FeP4Ru [P2/m], (001) plane strained biaxially by -1%
functional: rMS-RPBEl
remark: doubtful: the k-points may have missed a band edge, or a crossing of bands
computed smallest direct gap: 1.008 eV

BrF2Na [R-3m]
functional: DFT-HSE06
computed smallest direct gap: 3.335 eV
hole mass (harmonic mean over directions): 1.320 m_e

GeSi5 [P-3m1]
functional: DFT-r2SCAN
computed smallest direct gap: 1.398 eV

MgS2Se2Zn3 [Cmm2]
functional: DFT-HSE06
computed smallest direct gap: 2.984 eV
hole mass (harmonic mean over directions): 0.434 m_e

SrLa2SnO6 [R3], -1% biaxial strain in the (0001) plane
functional: DD-PBE0
computed smallest direct gap: 6.103 eV

Cd4NbO9Ta [P3c1]
functional: DD-r2SCANH
computed smallest direct gap: 4.463 eV

Zn2CdS3 [Cmc21]
functional: RS-DDH
computed smallest direct gap: 3.121 eV

C5N4 [R3c], P = 2 GPa
functional: rev-vdW-DF2
computed smallest direct gap: 5.267 eV

Cr2InLuO8 [P-3m1]
functional: DSH
computed smallest direct gap: 2.955 eV

O6Pb2SnTi [Fm-3m]
functional: DFT-HSE06
computed smallest direct gap: 3.756 eV

BaSb3 [P2_1/c], (001) plane strained biaxially by -3.6%
functional: DFT-HSE06
computed smallest direct gap: 1.000 eV
energy relative to the unstrained cell: 13.53 meV/atom
mean in-plane stress, positive in tension: -1.654 GPa

CaAg2Se4 [I41/a], at 4 GPa
functional: DFT-HSE06
computed smallest direct gap: 1.625 eV

CTe2 (carbon ditelluride) [Pbcn], P = 0.5 GPa
functional: r2SCAN+D3(BJ)
computed smallest direct gap: 0.886 eV

C10H10Fe [P2_1/c], P = 2 GPa
functional: mBEEF
computed smallest direct gap: 3.142 eV

C12H8AgN5O3 [C2]
functional: HSE06+D3(BJ)
computed smallest direct gap: 3.150 eV
hole mass (harmonic mean over directions): 4.125 m_e

Br6CsI [C2/m]
functional: DD-r2SCANH
computed smallest direct gap: 2.397 eV

As2CdLaLi [P3m1], (0001)-plane biaxial strain: +1.5%, cell clamped out of plane
functional: DFT-HSE06
computed smallest direct gap: 1.459 eV
hole mass (harmonic mean over directions): 0.228 m_e
energy relative to the unstrained cell: 4.698 meV/atom
mean in-plane stress, positive in tension: 2.026 GPa

C34H16 [P2_1/c], (001)-plane biaxial strain: -2.25%, cell clamped out of plane
functional: RS-DDH
computed smallest direct gap: 2.683 eV

MgAg2SiTe4 [I-42m], -1.5% uniaxial strain along [110], other dimensions held
functional: DFT (LDA)
computed smallest direct gap: 0.536 eV

C5H12N2S [P2_1/c], P = 0.5 GPa
functional: HSEsol
computed smallest direct gap: 5.115 eV
hole mass (harmonic mean over directions): 3.095 m_e

Ag2F5OSb [Imm2]
functional: DD-PBE0
computed smallest direct gap: 5.426 eV

MoN4Na2Si [I-4], constrained to the Na2GeMoN4 lattice
functional: r2SCAN-L
computed smallest direct gap: 2.532 eV

C7H6N4S [P-1], P = 1 GPa
functional: r2SCAN+D4
computed smallest direct gap: 2.139 eV

Cd2OSe [I-42d]
functional: SCAN
computed smallest direct gap: 0.188 eV